Ru(0001), with a quarter layer of O in hcp hollows (2×2), surface Ru atom (bonded to 9 Ru, and to Si of the adsorbate; 1.2 Å below the adsorbate-free surface's top heavy atom) beside intact adsorbed SiH2, coverage 0.99 per nm² by r2SCAN ΔSCF on r2SCAN+rVV10 geometries (remark: its lab check passed, but had no case like this; a bond of the surface opens) → binding energy of the Ru 3d5/2 photoemission line (zero at the Fermi level, calibrated using one measured line) 279.67 eV, Ru 3d5/2 binding energy shift relative to the substrate peak -0.32 eV, Ru 3d5/2 core-level shift excluding final-state screening, relative to the same line of the substrate -0.36 eV, final-state contribution to the Ru 3d5/2 core-level shift relative to the substrate peak 0.04 eV
α-cristobalite SiO2(101) with a single-silanol density of 4.9 nm⁻², band of the bend of OH bonded to Hf and Si (one mode per cell) at the reacting site after the step O-HfCl3* + iPrOH → O-HfCl2(OiPr)* + HCl (earlier: HfCl4 binds at O-H and loses Cl as HCl), lateral cell size 1.6 nm² by r2SCAN+rVV10 (remark: not checked against measurements; the product may have lower forms) → IR intensity per cell with the field normal to the surface 140 km/mol
H/Si(110) (1 ML, on-top sites), ordered monolayer of the alkyne C14H26 (Si-H* + R-C≡CH → Si-CH=CHR*, R = dodecyl) by rev-vdW-DF2 (remark: this kind of calculation missed its lab check) → packing density with the lower energy per molecule (3.19 vs. 4.79) 3.19 molecules/nm²
bare β-Ga2O3(010), surface Ga atom (bonded to 4 O, and to N of the adsorbate; 0.2 Å below the adsorbate-free surface's top heavy atom) beside reacted SiMe2(NMe2)2 (split into C4H12NSi (on Ga and O) and C2H6N (on Ga)), coverage 0.73 per nm² by PBEsol ΔSCF on r2SCAN+rVV10 geometries (remark: its lab check passed, but had no case like this; the surface is metastable, as it has a lower form; other products may be lower) → Ga 2p3/2 binding energy shift relative to the substrate peak 0.06 eV
bare Al(111), etch step CH3Cl(g) → CH3 (on 1 Al) + Cl (on 1 Al) (CH3Cl breaking its C-Cl bond), 1.10 nm² cell by transition-state theory on r2SCAN+rVV10 (remark: not checked against measurements) → lg(r/s⁻¹) per free surface site at 25 °C, starting from the gas at a pressure of 1 Torr -2.4, lg(r/s⁻¹) per free surface site at 250 °C, starting from the gas at a pressure of 1 Torr 0.3, lg(r/s⁻¹) per free surface site at 600 °C, starting from the gas at a pressure of 1 Torr 2.0, common logarithm of the elementary-step rate constant in s⁻¹ at 25 °C, referenced to the adsorbed state 3.7, common logarithm of the elementary-step rate constant in s⁻¹ at 250 °C, referenced to the adsorbed state 7.8, common logarithm of the elementary-step rate constant in s⁻¹ at 600 °C, referenced to the adsorbed state 10.1
a single Mg adatom at a B step (with a triangular microfacet) of Cu(111) by transition-state theory on r2SCAN+rVV10 (remark: this method missed its lab check on barriers; only a scale, as the barrier is under 3 kT) → terrace hopping rate per path at 25 °C 8e+11 s⁻¹, terrace hopping rate per path at 100 °C 9.5e+11 s⁻¹, terrace hopping rate per path at 250 °C 1.2e+12 s⁻¹, terrace hopping rate per path at 400 °C 1.3e+12 s⁻¹
monoclinic hafnium dioxide [P21/c, #14], tungsten–magnesium complex (WHf–MgHf), defect charge -1, electron spin 1/2, point symmetry ~C1 by HSE06 → sum of Hf atomic spin populations 0.03 electrons, sum of Mg atomic spin populations 0.00 electrons, sum of O atomic spin populations 0.21 electrons, sum of W atomic spin populations 0.76 electrons
amorphous oxide of In and Zn in the atomic ratio 2:1, O atom (neighbours Zn at 1.97 Å (which has 4 O), Zn at 1.98 Å (4 O), In at 2.06 Å (4 O), In at 2.35 Å (6 O)), sample 5, generated by quenching, no defect introduced, smeared by 1 eV, energy axis anchored to the peak position measured for ZnO by LAK with a full core hole on r2SCAN geometries (remark: not checked against measurements; a learned potential made the glass) → absolute height of the 1st of 2 peaks in the oxygen K-edge absorption spectrum 0.96 Mb, O K-edge XANES peak height (absolute cross section, 2nd of 2 peaks) 0.70 Mb
bare (10-10) surface of GaN, ordered monolayer of the alcohol C4H10O (R-OH → RO* + H*, R = butyl, H* on a surface anion), grafting density 2.43 molecules/nm², 2 per simulation cell by r2SCAN+rVV10 on rev-vdW-DF2 geometries (remark: this kind of calculation missed its lab check; such changes were mostly too negative) → vacuum level shift ΔE_vac on coating, excluding band bending -0.47 eV
a-InGaZnO (In:Ga:Zn = 2:3:1), O atom (bonded to 2 In, 1 Ga and 1 Zn; 2.73 Å from the defect) at an O vacancy (charge +2; the missing O was bonded to 1 In and 2 Ga; nearest metals Ga at 2.2 Å, In at 2.2 Å, Ga at 2.8 Å, Zn at 3.0 Å and In at 3.1 Å) by HSE06 on r2SCAN geometries (remark: such values missed their lab check; a learned potential made the glass) → ¹⁷O NMR quadrupolar coupling parameter C_Q 2.35 MHz
amorphous oxide of In and Ga in the atomic ratio 1:1, O atom (bonded to 3 In and 1 Ga at 2.00 to 2.19 Å), defect-free, melt-quenched sample 5 by LAK on r2SCAN geometries (remark: such values missed their lab check; a learned potential made the glass) → ¹⁷O NMR quadrupolar coupling parameter C_Q 2.17 MHz
diamond(100)-(2×1), with one H on each dimer atom, after adsorbing 2.0 O per nm², removal of one surface atom as CH(g), lateral cell area of 1.01 nm² by r2SCAN+rVV10 (remark: not checked against measurements; a rebuilt layer, which a real surface needn't reach; an upper bound) → minimum removal energy over the sites sampled, any ligands coming from the surface 8.41 eV
Hf0.5Zr0.5O2 in the polar orthorhombic phase (space group Pca2_1, No. 29) with uncompensated V_O on 1.56% of O sites, (111) film with ε_xx = ε_yy = 0% in the film plane, one Hf16Zr16O63 SQS supercell, all polar units switched together via the tetragonal phase by r2SCAN (remark: the same calculation in r2SCAN+rVV10 missed its lab check; real films switch at far lower fields) → intrinsic switching field from the maximum slope of the energy path, forward 14.2 MV/cm, intrinsic E_c from the steepest slope of the path (backward) 13.9 MV/cm
gaseous BMeI2, name: diiodo(methyl)borane by binary-encounter-Bethe (BEB) theory on G0W0 levels//ωB97X-D3(BJ) (remark: not checked against measurements) → electron-impact ionisation rate coefficient for Maxwellian electrons at kT = 2 eV 7.5e-16 m³/s, electron-impact ionisation rate coefficient for Maxwellian electrons at kT = 3 eV 5.5e-15 m³/s, electron-impact ionisation rate coefficient for Maxwellian electrons at kT = 5 eV 3.1e-14 m³/s, electron-impact ionisation rate coefficient for Maxwellian electrons at kT = 10 eV 1.4e-13 m³/s
the reaction CH3CHCH2* → CH2CHCH2* + H* on Si-terminated PtSi(011) (axes b < a < c) precovered with 12.7 Pt per nm², 1.58 nm² cell by harmonic transition-state theory on optB88-vdW//rev-vdW-DF2 (remark: the same calculation in rev-vdW-DF2 missed its lab check on clean surfaces' barriers; the surface itself rearranges; the layer rearranges into a lower form than its reference; the layer has a lower arrangement that the search missed; counts from the reactant's rearranged layer; the layer is metastable) → log10 of the forward rate constant in s⁻¹ at 200 °C 5.6, log10 of the forward rate constant in s⁻¹ at 300 °C 6.8, log10 of the forward rate constant in s⁻¹ at 400 °C 7.7
gas-phase ion-pair formation e⁻ + Al(CH2Ph)Cl2 → AlCl2⁻ + CH2Ph⁺ + e⁻ by CCSD(T)//ωB97X-D3(BJ) (remark: not checked against measurements) → 0 K thermochemical threshold energy 7.92 eV
gas-phase ion-pair formation e⁻ + Se(NMe2) → Se⁻ + NMe2⁺ (rearranged) + e⁻ by ωB97M-V//ωB97X-D3(BJ) (remark: not checked against measurements) → 0 K thermochemical threshold energy 6.22 eV
ruthenium aluminide [Pm-3m, #221], antimony diffusion via vacancies, substitutional on the Al site, paired with V_Al by r2SCAN (remark: not checked against measurements; a structure wasn't relaxed in its final electronic state; activation energies built on it missed their lab check) → activation energy for migration in three dimensions 3.62 eV, peak energy of the highest impurity–vacancy exchange step, measured from the most strongly bound impurity–vacancy pair 3.62 eV
O atom transfer from adsorbed MoOBr4 to the Si-terminated Mo5Si3(110) surface, leaving MoBr4* by optB88-vdW//rev-vdW-DF2 (remark: this method puts whole depositions too far uphill) → reaction energy E_rxn, non-interacting separate adsorbates -0.41 eV
C on O's site with added H near the interface of amorphous HfO2 on amorphous InGaZn4O7, 0.2 Å into the amorphous HfO2 from interface 1 by r2SCAN (remark: one site in one model; one charge is only metastable; the glass itself may hold the carrier; its depth differs with its charge; the same calculation in HSE06 missed its lab check) → (0/-1) charge transition level above the VBM of amorphous InGaZn4O7 1.33 eV
hydroxylated (0001) slab of hexagonal La2O3 (OH coverage: 10.0 nm⁻²), N atom (in C8H20N2OTa; bonded to C and Ta; accepting an H bond from O) of the adsorbed product of the step O-Ta(NtBu)(NEt2)2* + H2O → O-Ta(NtBu)(NEt2)(OH)* + HNEt2 (earlier: Ta(NtBu)(NEt2)3 binds at O-H and loses NEt2 as HNEt2), adsorbed at an areal density of 0.83/nm² by r2SCAN on r2SCAN+rVV10 geometries (remark: one of several forms of this termination; the surface is metastable, as it has a lower form; the product may have lower forms; a little less sure, as it converged slowly) → Bader charge of N with the core hole (hole charge included) -1.19 e, screening electrons gained by the adsorbate with the core hole (Bader count, which overstates charge transfer) 0.24
an In vacancy near the interface of Al2O3 on As-terminated In0.5Ga0.5As(001), 2.3 Å into the In0.5Ga0.5As from interface 2, the lower As-terminated (001) face of In0.5Ga0.5As against Al2O3, at a site bonded to 4 As by HSE06 (remark: one site in one model; a metastable level; the defect moves or rebonds away from this site; includes a wider rearrangement of the stack; this method missed its lab check; includes rebonding) → position of the vertical -2 → -1 level above the top of the valence band of In0.5Ga0.5As 0.14 eV, reorganization energy in the final charge state, q = -2 → -1 0.30 eV, configuration-coordinate difference ΔQ between the -1 and -2 charge states 29.4 amu^½ Å
CCHCC* → CCHC* + C* step on the Si-terminated (210) surface of HfSi (axes b < c < a) by harmonic transition-state theory on rev-vdW-DF2 (remark: this method missed its lab check on barriers) → log10 of the forward rate constant in s⁻¹ at 200 °C 0.0, log10 of the forward rate constant in s⁻¹ at 300 °C 2.3, log10 of the forward rate constant in s⁻¹ at 400 °C 3.9
β-Si3N4(0001) slab with 6.0 NH2 and 6.0 NH surface sites per nm², reaction N-H* + Ti(OMe)4 → N-Ti(OMe)3* + MeOH (first ligand exchange), periodic cell with a 1.50 nm² cross section by r2SCAN+rVV10 → vacuum-referenced highest occupied level of the unreacted slab -4.24 eV, pre-reaction slab LUMO (vs. vacuum) -0.54 eV, outward dipole change Δμ per cell (TS − initial surface) -0.04 e Å